Q: What does r²SCAN+rVV10 give for Hf(NO3)4 adsorbed on TiN(111), with a full layer of O in the places of the next N, and H on one O in three (0.93 nm² cell) (remark: includes a rearrangement of the surface)?
A: The shortest oxygen–titanium distance, from the molecule to the surface is 1.90 Å, the shortest nitrogen–titanium distance, from the molecule to the surface is 2.03 Å, the shortest oxygen–hydrogen distance, from the molecule to the surface is 1.66 Å, the maximum N-O bond elongation upon adsorption is 16 % and the Bader net charge of the adsorbate is -1.22 e.